formula	symmetry	theory	average nearest-neighbor distance around Cl (CN = 4) [Å]
ordered MgCrPBr0.25Cl0.75	Imm2	PBEsol	2.538